Simulation summary

According to MS2, trigonal CaMn2As2 [No. 164] (remark: not the ground state) has a mean density of states in a window of roughly ±0.2 eV centred on E_F of 0.390 states/eV per atom, a degree of spin polarisation around E_F of -38.93 % and a maximum local spin moment of 4.274 μB.
According to r²SCAN+rVV10, Re2S2SeTe [P3m1] has a mean density of states in a window of roughly ±0.2 eV centred on E_F of 0.684 states/eV per atom.
According to AM05, monoclinic Ga2SnTe4 [No. 12] has a mean density of states in a window of roughly ±0.2 eV centred on E_F of 0.312 states/eV per atom.
At the DFT (PBEsol) level, tetragonal NiCuAs [No. 129] (lattice parameters set to NiZnAs values) shows a mean density of states in a window of roughly ±0.2 eV centred on E_F of 0.718 states/eV per atom, an unscreened plasma energy averaged over polarisation directions of 5.339 eV, a Drude ħω_p (ab-plane component) of 5.510 eV, a ħω_p,c of 4.978 eV, a ρ × λ (directional average) of 8.686 10⁻¹⁶ Ω m² and an ab-plane ρ × λ of 8.346 10⁻¹⁶ Ω m².